Computed values

Crystal & Symmetry & System & Method & Remark & Electron work function [eV] & experiment \\
\hline
Fe2Ni & C2/m & (100) surface, 6.1 Å film & r2SCAN & - & 4.94 & - \\
(110) Al2 Co1 Cu1 surface & P4/mmm, No. 123 & 4.0 Å slab & r2SCAN & doubtful & 4.69 & - \\
(110) Au surface & Im-3m, No. 229 & 6.9 Å slab & PBE+D3(BJ) & - & 5.16 & Au (fcc, Fm-3m): work function = 5.2 eV (single crystal, (110) face) \\
rhombohedral Bi & R-3m & (11-20) surface, 4.6 Å film & PBEsol & - & 3.94 & Bi (R-3m): work function = 4.22 eV (photoelectric) \\
(111) fluorite-type AuGa2 surface & - & 3.6 Å slab & PBE & - & 4.19 & - \\
(111) AuCu3-type ScPd3 surface & - & 4.6 Å slab & PBE & - & 4.39 & - \\
Ba1 Hf2 Se12 Sr1 & - & nanosheet & rVV10 & doubtful & 5.56 & - \\
Fe2Ni2AsP & R-3m & (11-20) surface, 7.4 Å film & PBEsol & - & 4.70 & - \\
Sc2 Se2 Te1 & - & Bi_{Te} in a sheet, 1/7 substitution & vdW-DF-cx & - & 5.78 & - \\
In & - & thin film exposing the (0001) face, about 8 Å thick, with silver in place of the outermost indium & PBEsol & - & 4.27 & - \\
(100) As2 Mo1 surface & I4/mmm, No. 139 & 8.4 Å slab & RPBE & - & 4.27 & - \\
(100) Co1 Ge2 Mo1 surface & P21, No. 4 & 14.5 Å slab & PBE & - & 4.65 & - \\
(111) L12 ScPt3 surface & Pm-3m, No. 221 & 9.2 Å slab & AM05 & - & 4.62 & - \\
Cr2GaC MAX phase & P63/mmc & (10-10) surface, 7.4 Å film & r2SCAN & doubtful & 4.20 & - \\
ordered In0.5Ga0.5Te & - & In_{Te}^{0} (next to 3 Ga) in a sheet, supercell of 36 atoms & PBE+D4 & doubtful & 4.62 & - \\
Ta2MoSi6 & C222 & (001) surface, 6.5 Å film & PBEsol & - & 4.10 & - \\
(110) CsCl-type ZrOs surface & - & 13.9 Å slab & LDA & - & 4.54 & - \\
Nb2GeS & Imm2 & (010) surface, 6.9 Å film & PBE & - & 4.51 & - \\
(11-20) Cl1 Cs2 P1 Ti1 surface & P-6m2, No. 187 & 8.5 Å slab & r2SCAN & doubtful & 1.61 & - \\
(110) half-Heusler LuNiSb surface & F-43m, No. 216 & 10.9 Å slab & PBE & - & 3.61 & - \\
Br2 Cu1 & - & V_{Br}^{0} in a sheet, supercell of 36 atoms & PBE & doubtful: the cells may be in different spin or electronic states, so their differences needn't come from the stated change & 5.96 & - \\
(101) Ba1 Ir2 P2 surface & I4/mmm, No. 139 & 7.5 Å slab & PBEsol & - & 3.95 & - \\
(110) Ag1 Cu1 Ni1 Sn1 surface & F-43m, No. 216 & 8.9 Å slab & LDA & - & 4.55 & - \\
(111) Bi1 Mg3 surface & Pm-3m, No. 221 & 10.5 Å slab & PBE+D3(BJ) & - & 3.94 & - \\